Computed values

hybrid DFT (HSE06) gives TlCd3C4O12 (space group R32) a computed band gap of 1.1 eV.

r2SCAN+rVV10 predicts that maslovite (PtBiTe) (remark: metallic, and in good metals electrons carry most of the heat) has an electronic thermal conductivity by Wiedemann Franz at 300 K (r2SCAN) of 21 W/(m K), a bulk over shear modulus of 2.58, a longitudinal sound speed of 3.59 km/s, a transverse sound speed of 1.81 km/s, a mean sound speed of 2.03 km/s, a Debye temperature of 207 K and a minimum lattice thermal conductivity of 0.47 W/(m K).